| crystal | space group | theory | electron density of states mass [m_e] | effective density of conduction states at 300 K [per cm³] | hole mass [m_e] | hole density of states mass [m_e] | effective density of valence states at 300 K [per cm³] | distance to the next valence band of its spin [eV] |
|---|---|---|---|---|---|---|---|---|
| monoclinic sodium barium indium fluoride (Na₂BaInF₈) | P2/m | r2SCAN meta-GGA | 13 | 1.1e+21 | 16 | 10 | 8e+20 | 0.00 |